Formula	Space group	System	Method	Calculated band gap Eg [eV]
(100)-oriented NiPd2VGe2 surface	#11	film 6.2 angstroms in thickness	DFT-HSE06	0.00
(100)-oriented In5N2PAs2 surface	#44	film 5.9 angstroms in thickness	DFT-HSE06	1.13
(11-20)-oriented InHgPSe surface	#160	film 12.6 angstroms in thickness	r2SCAN+SOC	0.96
Al3In2PdY3	#189	-	r2SCAN+SOC	0.00
potassium tetrachloridoferrate(III)	#14	-	DFT (LDA)	1.33
Pd3Sc2Mg	#164	-	WC	0.00
Cu3Au2	-	slab cut parallel to the (001) plane, ~15 Å thick	DFT-HSE06	0.00
NiRhNb	#38	-	DFT-HSE06	0.00